Within r2SCAN+rVV10, a surface Ir atom (bonded to 9 Ir, and to F of the adsorbate; 1.2 Å below the adsorbate-free surface's top heavy atom; one of 3 alike) beside reacted NF3 (split into NO (with O from the slab, with no bond to the surface) and 3 × F (on Ir)) on Ir(111)-(2×2) with 0.25 ML of O in fcc sites (surface coverage 0.98 nm⁻²) (remark: other products may be lower) is found to have a min. Ir-Ir bond distance of 2.66 Å, a largest bond length d(Ir–Ir) of 2.76 Å and an iridium–fluorine bond distance to the adsorbate of 1.94 Å.